DFT results

When Ag6Cu (Immm, No. 71) is calculated with DFT-HSE06, the volume per atom is 17.0 Å3/atom. When TiS2 (R3m, No. 160) is calculated with v2-sregTM, the electronic DOS in a window of about ±0.2 eV centered on the Fermi energy is 0.554 states/eV per atom and the mean Fermi speed is 1.293 10⁵ m/s.